## reaction Me-amd* → CH3NC(CH3)NCH2* + H* on Co/Si-terminated CoSi(100), Me-amd: N,N'-dimethylacetamidinate
harmonic transition-state theory on optB88-vdW//rev-vdW-DF2 results
remark: the same calculation in rev-vdW-DF2 missed its lab check on barriers
log10 of the forward rate constant in s⁻¹ (200 °C): 5.5
log10 of the forward rate constant in s⁻¹ (300 °C): 6.7
log10 of the forward rate constant in s⁻¹ (400 °C): 7.6
log10 of the backward rate constant in s⁻¹ (300 °C, per site at unit coverages): 9.7

## silicon carbide (SiC) in F4̄3m, C-site N at the (111) ISF, net charge +1 e
r2SCAN (VASP) results
Bader charge of N (on the site nearest the fault plane): -2.3 e
shortest N-Si distance (on the site nearest the fault plane): 1.912 Å
displacement of N off its site (on the site nearest the fault plane): 0.00 Å
Bader charge of N (far from the fault): -2.3 e
shortest N-Si distance (far from the fault): 1.909 Å
displacement of N off its site (far from the fault): 0.00 Å

## nickel monoaluminide (NiAl) in Pm3̄m, vanadium atom occupying a Ni lattice site
r²SCAN results
remark: not checked against measurements
formation energy relative to that of V's most stable site (extreme Ni-rich limit, where a native defect costs no energy): 1.43 eV
formation energy relative to that of V's most stable site (extreme Al-rich limit, where a native defect costs no energy): 0.00 eV
formation energy relative to that of V's most stable site (chemical potentials midway between their two extremes): 0.40 eV

## polar dissociation of an isolated GaO₂ molecule to GaO⁺ and O⁻ by electron impact
PBE0-D3(BJ)//ωB97X-D3(BJ) results
remark: not checked against measurements
thermochemical threshold energy at 0 K: 11.44 eV

## TiN (100), bare, reaction ethanedithiol → C2H5S2* + H* (by S-H scission, on the surface's metal atoms; ethanedithiol = 1,2-ethanedithiol), A = 1.16 nm² per cell
rev-vdW-DF2//r2SCAN+rVV10 results
remark: not checked against measurements
reaction energy (from the separated reactants to the adsorbed products): -1.32 eV

## gas-phase reaction InH2(OEt) → InH + EtOH
r2SCAN-D4//PBE0-D3(BJ) results
remark: not checked against measurements
reaction enthalpy at 298 K: 55.3 kJ/mol

## crystalline silicon (Fd-3m) doped to 1.5×10²¹ cm⁻³ with substitutional thallium (3.12 atomic percent), periodically repeated neutral dopants, lattice constants fixed at the undoped r2SCAN values, no SOC
TASK on r2SCAN geometries results
remark: not checked against measurements
spectral weight kept by the unfolded band (at the Fermi surface): 60 %
share of the band on Tl (at the Fermi surface): 15 %
share of the band on the replaced atom before doping (at the Fermi surface): 3.1 %

## bare Mo(110) versus AlN(0001), with NH2 on three in four of the top Al atoms and NH3 on the rest, initial uptake of MoCl5 after the inhibitor butanal (100 Pa; a layer with a one-molecule gap in each cell wherever it stays), precursor at 10 Pa
transition-state theory on r2SCAN+rVV10 (no better than guessing on published processes) results
remark: this method missed its lab check on sticking probabilities; first steps on ideal surfaces, not a film's selectivity; the limits are for a further step that takes 1 s or no time; this approach missed its lab check on selectivity; uptake on AlN is rough; uptake on Mo(110) is rough
lower limit of log10 of the uptake rate on Mo(110) over that on AlN (550 °C): 2.4
upper limit of log10 of the uptake rate on Mo(110) over that on AlN (550 °C): 3.8

## low-density amorphous structure of InGaZnO₄ at 5.24 grams per cubic centimetre, O atom (bonded to 2 Ga and 1 Zn; 3.33 Å from the defect) at an O vacancy holding one H (charge +1; as H on metal; the missing O was bonded to 1 In, 1 Ga and 1 Zn; nearest metals In at 2.1 Å, Zn at 2.4 Å, Ga at 3.3 Å, In at 3.5 Å and Zn at 3.7 Å)
r²SCAN results
remark: not checked against measurements; a learned potential made the glass; includes a lasting rearrangement of the glass; without the cell's charged background, about 0.2 eV higher per unit of positive charge; with the core hole its sign may differ
initial-state O 1s binding-energy shift (relative to its element's mean in the defect-free film): 0.47 eV
initial-state O 1s binding-energy shift (relative to the same atom without the defect): 0.06 eV

## Si(OEt)4 adsorbed on fluorinated α-Al2O3(0001), with 15.3 bridging F per nm², adsorbed as the whole molecule, 0.73 per square nanometre
r2SCAN+rVV10 results
net Bader charge on the adsorbate: 0.04 e
vacuum level shift on adsorption: -0.15 eV

## β-silicon nitride, Ti interstitial, charge +1, spin 3/2, about S6 symmetry, nucleus: Ti with 6 N at 2.43 Å, part of the defect and with the most spin
DD-PBE0 on HSE06 geometries results
remark: not checked against measurements
quadrupole coupling eQVzz/h of ⁴⁷Ti: 15.5 MHz

## gas-phase reaction Al(OEt)3 → Al(OH)(OEt)2 + C2H4
transition-state theory on PBE0-D3(BJ) results
remark: not checked against measurements
log10 of the high-pressure rate constant in s⁻¹ (200 °C): -15.2
log10 of the high-pressure rate constant in s⁻¹ (300 °C): -10.0
log10 of the high-pressure rate constant in s⁻¹ (400 °C): -6.4

## SiI3OCH(CH3)2 adsorbed on Si-terminated C54-TiSi2(111)
optB88-vdW//rev-vdW-DF2 results
remark: the same calculation in rev-vdW-DF2 missed its lab check
adsorption energy (negative if bound): -0.96 eV
formation energy (against CH4(g), H2O(g), SiH4(g), HI(g) and H2(g)): -1.94 eV

## monoclinic HfO2 in P21/c, Sn on Hf's site, charge +1, spin 1/2, about C1 symmetry, nucleus: O with 1 Sn at 2.16 Å and 2 Hf at 2.17 to 2.24 Å, with the most spin
r2SCAN on HSE06 geometries results
remark: in a test radical the isotropic part was over 25% off the all-electron value
isotropic ¹⁷O hyperfine coupling a: -70.3 MHz
axial ¹⁷O hyperfine coupling b (A∥ = a + 2b): -89.2 MHz

## clean (110) surface of tungsten, reaction Si(nBu)(OH)3 → Si(nBu)(OH)2* + OH* (Si(nBu)(OH)3 = butyltrihydroxysilane), lateral cell area 1.13 nm², under 10 Pa of gas
transition-state theory on r2SCAN+rVV10 results
remark: this method missed its lab check on sticking probabilities
log10 of the reverse rate constant in s⁻¹ (250 °C): 5.7

## α-cristobalite SiO2(101) with 4.9 single silanols per nm², C atom (in C3H7ClSi; bonded to 2 H, C and Si) of the adsorbed product of the step O-Si(nPr)Cl2* + H → O-Si(nPr)Cl* + HCl (earlier: Si(nPr)Cl3 binds at O-H and loses Cl as HCl), coverage 0.61 per nm²
r2SCAN ΔSCF on r2SCAN+rVV10 geometries results
remark: not checked against measurements; the product may have lower forms
core-level C 1s binding-energy shift (relative to C bonded to 2 H, C and Si in gaseous Si(nPr)Cl3): -0.67 eV
initial-state part of the C 1s shift (relative to C bonded to 2 H, C and Si in gaseous Si(nPr)Cl3): 0.02 eV
final-state (screening) part of the C 1s shift (relative to C bonded to 2 H, C and Si in gaseous Si(nPr)Cl3): -0.69 eV

## gas-phase dissociative electron attachment e⁻ + SiMe2(OSiMe3) → SiMe(OSiMe3)⁻ + CH3
r2SCAN-D4//ωB97X-D3(BJ) results
remark: not checked against measurements
thermochemical threshold energy at 0 K: 2.00 eV

## silicon dangling bond back-bonded to three oxygen atoms near the interface of SiO₂ with Si₀.₇₅Ge₀.₂₅(001) coherently strained to Si, 3.6 Å into the amorphous SiO2 from interface 2, total charge 0, reaction: Si-F + H2O → Si-OH + HF
HSE06 + transition-state theory with a kT/h prefactor results
remark: one path at one site in one model; not checked against measurements
log10 of the zero-point-corrected forward rate per second (at 125 °C): -1.7
log10 of the zero-point-corrected forward rate per second (at 400 °C): 4.5

## silicon (Si), As interstitial, minimum-energy configuration at every charge state
HSE results
remark: it may have changed its form
transition level above the valence band top at -2% biaxial strain in the (001) plane in the most favourable orientation (+1/0): 0.260 eV

## gas-phase dissociative electron attachment e⁻ + TeH(OMe) → TeH⁻ + OCH3
r2SCAN-D4//ωB97X-D3(BJ) results
remark: not checked against measurements
thermochemical threshold energy at 0 K: -0.18 eV

## amorphous InZnO_x (In/Zn = 5/1), In atom (bonded to 6 O; 2.91 Å from the defect) at interstitial H (charge -1; as a hydroxyl; nearest metals Zn at 2.5 Å, In at 2.6 Å, In at 2.8 Å, In at 2.9 Å and In at 2.9 Å)
LAK on r2SCAN geometries results
remark: such values missed their lab check, which had only other elements; a learned potential made the glass; it may ionize in a larger cell; metals trap two of the electrons, and in HSE06 such forms are almost never as stable as charge +1; includes a lasting rearrangement of the glass
quadrupole coupling C_Q of ¹¹⁵In: -168 MHz

## zb-ZnO:Mg with Mg on 4.17% of cation sites, stress-free, Zn₄₆Mg₂O₄₈ SQS supercell, one configuration
HSE06 on r2SCAN+rVV10 geometries results
remark: not checked against measurements
energy relative to the wurtzite phase: 23.9 meV per formula unit

## gaseous MoFCl⁺, quartet, cation of: chlorofluoromolybdenum
r2SCAN-D4//ωB97X-D3(BJ) results
remark: the doublet is spin-contaminated, so the true gap may differ much
electronic energy of the doublet relative to the quartet: 0.53 eV

## amorphous Ga-Zn oxide (Ga:Zn = 1:5), 60 Zn atoms, defect-free, quenched sample 1
r2SCAN with semicore states results
remark: such values missed their lab check; a learned potential made the glass
mean size of the quadrupole coupling C_Q of ⁶⁷Zn (over all): 23.1 MHz
mean size of the quadrupole coupling C_Q of ⁶⁷Zn (over the 3 bonded to 3 O): 53.6 MHz
mean size of the quadrupole coupling C_Q of ⁶⁷Zn (over the 54 bonded to 4 O): 21.5 MHz
mean size of the quadrupole coupling C_Q of ⁶⁷Zn (over the 3 bonded to 5 O): 20.4 MHz

## amorphous In-Ga-Zn oxide (In:Ga:Zn = 5:1:6), O atom (bonded to 1 In and 3 Zn at 1.93 to 2.10 Å), defect-free, quenched sample 1
LAK on r2SCAN geometries results
remark: such values missed their lab check; a learned potential made the glass
quadrupole coupling C_Q of ¹⁷O: 2.29 MHz

## HCHO on Ni/Si-terminated NiSi(111)
detailed balance with unit sticking on r2SCAN+rVV10//rev-vdW-DF2 results
remark: the same calculation in rev-vdW-DF2 missed its lab check on binding energies
log10 of the desorption rate constant in s⁻¹ (200 °C): -8.5
log10 of the desorption rate constant in s⁻¹ (300 °C): -4.0
log10 of the desorption rate constant in s⁻¹ (400 °C): -0.9

## reaction [Y(H₂O)₈]³⁺ + HO₂⁻ ⇌ [Y(HO₂)(H₂O)₆]²⁺ + 2 H₂O in aqueous solution, ligand, in any protonation state: peroxide
ωB97M-V/SMD//B3LYP-D4 with no outer waters results
remark: this method missed its lab check; the method's mean absolute error on like measurements is 8.1 log units
log10 of the binding constant at 25 °C: 13.9
standard Gibbs energy of reaction at 25 °C: -79.3 kJ/mol

## the gas-phase dissociative electron attachment e⁻ + SnEtCl → SnCl⁻ + C2H5
r2SCAN-D4//ωB97X-D3(BJ) results
remark: not checked against measurements
thermochemical threshold energy at 0 K: 0.49 eV

## amorphous GaZnO_x (Ga/Zn = 2/1), Zn atom (neighbours O at 1.91, 1.95, 2.05 and 2.07 Å; nearest metal Ga at 3.08 Å; 4.02 Å from the defect) at interstitial H (charge 0; as H on metal; nearest metals Zn at 1.7 Å, Zn at 2.8 Å, Ga at 3.2 Å, Ga at 3.3 Å and Ga at 3.4 Å)
HSE06 on r2SCAN geometries results
remark: a learned potential made the glass; this form is never the stable one in HSE06
net s spin on the atom (in its PAW sphere): 0.000 electrons
net p spin on the atom (in its PAW sphere): 0.001 electrons
net d spin on the atom (in its PAW sphere): 0.005 electrons

## zinc blende Ge₀.₅Si₀.₅, Fe atom occupying a Ge lattice site
DD-RSH-CAM results
remark: a further charge may be stable; a charge may not be stable; this method missed its lab check
lowest stable charge: -2 e

## gas-phase dissociation Nb(NtBu)Br2⁻ → NbBr2 + NtBu⁻
ωB97M-V//ωB97X-D3(BJ) results
remark: not checked against measurements
dissociation energy at 0 K: 6.88 eV

## gas-phase reaction IrF3 → IrF2 + F
a collision-limit estimate on ωB97M-V//PBE0-D3(BJ) with Lindemann falloff results
remark: not checked against measurements
log10 of an upper bound on the rate constant in s⁻¹ (300 °C, in 100 Pa of N2): -13.8